DFT results

formula & case & method & Si-Si distance at the transition state (a bond that the reaction forms, shorter of two) [Å] & Si-Si distance at the transition state (a bond that the reaction forms, longer of two) [Å] & d(Si–Si) at the TS (bond cleaved) [Å] & lower bound on the TS imaginary frequency [1/cm] \\
\hline
adatom-reconstructed clean Si(111)-2×2 & reaction Si2H6(g) → SiH3* + SiH3* (dissociative adsorption; SiH3 goes to the Si adatom and SiH3 to the Si rest atom) at an adatom and the nearest rest atom (bare Si and bare Si), surface supercell of 1.54 nm² & r²SCAN+rVV10 & 2.86 & 2.86 & 2.49 & 185 \\